| crystal | system | functional | remark | result |
|---|---|---|---|---|
| amorphous indium gallium oxide with an atomic In:Ga ratio of 1:5 | Ga atom (bonded to 3 O and 1 H; to 4 O without the defect; 1.75 Å from the defect) at an O vacancy holding one H (charge +1; as H on metal; the missing O was bonded to 3 Ga; nearest metals Ga at 1.9 Å, Ga at 2.2 Å, Ga at 2.5 Å, Ga at 3.4 Å and Ga at 3.4 Å) | HSE06 on r2SCAN geometries | such values missed their lab check; a learned potential made the glass; includes a lasting rearrangement of the glass | ⁷¹Ga C_Q 25.5 MHz |
| amorphous indium gallium oxide with an atomic In:Ga ratio of 1:1 | Ga atom (bonded to 4 O; 3.65 Å from the defect) at two interstitial H from a split H2 (charge 0; as one H on metal and a hydroxyl; the metals nearest to either H are In at 1.8 Å, Ga at 2.3 Å, In at 2.7 Å, In at 2.7 Å and In at 2.8 Å) | HSE06 on r2SCAN geometries | such values missed their lab check; a learned potential made the glass | ⁷¹Ga C_Q -18.2 MHz |
| amorphous gallium zinc oxide with an atomic Ga:Zn ratio of 1:1 | Ga atom (with a share of the trapped electrons; neighbours O at 1.91, 1.91 and 1.94 Å; nearest metal Ga at 2.49 Å; 1.78 Å from the defect) at an O vacancy holding one H (charge -1; as H on metal; the missing O was bonded to 2 Ga and 1 Zn; nearest metals Ga at 1.2 Å, Ga at 1.8 Å, Zn at 2.1 Å, Ga at 3.4 Å and Ga at 3.7 Å) | HSE06 on r2SCAN geometries | such values missed their lab check; a learned potential made the glass; metals trap two of the electrons | ⁷¹Ga C_Q -22.7 MHz; asymmetry parameter η of the electric field gradient tensor 0.48 |
| amorphous indium gallium oxide with an atomic In:Ga ratio of 1:2 | Ga atom (bonded to 4 O at 1.84 to 1.90 Å), quenched, defect-free, sample ID 6 | r2SCAN with semicore states | such values missed their lab check; a learned potential made the glass | ⁷¹Ga C_Q 14.0 MHz |
| amorphous Ga-Zn oxide (Ga:Zn = 5:1) | Ga atom (with a share of the trapped electrons; neighbours O at 1.85, 1.91 and 1.97 Å; nearest metal Ga at 2.40 Å; 1.56 Å from the defect) at an O vacancy with one H 2.2 Å away (charge -1; as H on metal; the missing O was bonded to 2 Ga and 1 Zn; the metals nearest to the vacant site are Ga at 1.4 Å, Ga at 1.6 Å, Zn at 2.4 Å, Ga at 2.7 Å and Zn at 3.1 Å) | HSE06 on r2SCAN geometries | such values missed their lab check; a learned potential made the glass; metals trap two of the electrons | ⁷¹Ga C_Q -27.4 MHz; asymmetry parameter η of the electric field gradient tensor 0.42 |
| amorphous Ga-Zn oxide (Ga:Zn = 2:1) | Ga atom (with a share of the trapped electrons; neighbours O at 1.87, 1.89 and 1.94 Å; nearest metal Ga at 2.67 Å; 1.43 Å from the defect) at an O vacancy (charge 0; the missing O was bonded to 2 Ga and 1 Zn; nearest metals Ga at 1.4 Å, Ga at 1.7 Å, Zn at 2.1 Å, Ga at 3.5 Å and Ga at 3.8 Å) | r2SCAN meta-GGA | such values missed their lab check; a learned potential made the glass; the sign means little, as η is near 1 | ⁷¹Ga C_Q -12.6 MHz; asymmetry parameter η of the electric field gradient tensor 0.90 |
| a-InGaZnO (In:Ga:Zn = 1:2:1) | Ga atom (bonded to 4 O; 3.52 Å from the defect) at an O vacancy (charge +2; the missing O was bonded to 1 In and 2 Ga; nearest metals Ga at 2.1 Å, Ga at 2.3 Å, In at 3.2 Å, In at 3.4 Å and Ga at 3.5 Å) | LAK on r2SCAN geometries | such values missed their lab check; a learned potential made the glass; the structure isn't a minimum in HSE06; includes a lasting rearrangement of the glass | ⁷¹Ga C_Q 25.7 MHz |
| amorphous indium gallium oxide with an atomic In:Ga ratio of 2:1 | Ga atom (bonded to 4 O; 3.21 Å from the defect) at an O vacancy (charge 0; the missing O was bonded to 1 In and 2 Ga; nearest metals In at 1.5 Å, Ga at 1.9 Å, In at 3.2 Å, Ga at 3.2 Å and Ga at 3.4 Å) | HSE06 on r2SCAN geometries | such values missed their lab check; a learned potential made the glass; includes a lasting rearrangement of the glass | ⁷¹Ga C_Q 17.7 MHz |